HSE06 run on AgCuHgSnSe4 (space group I-4) finished: calculated energy band gap = 0.25 eV
GGA-PBEsol run on Pb5STe4 (space group R-3m) finished: effective mass of electrons = 0.12 m0
r²SCAN run on rubidium lutetium telluride (RbLuTe2) (space group R-3m), at the lattice parameters of CsLuTe2 finished: static dielectric constant κ = 12.6
rVV10 run on DyGeTe3 (space group P-31m) (remark: doubtful) finished: mean density of states in a window of roughly ±0.2 eV centred on E_F = 1.293 states/eV per atom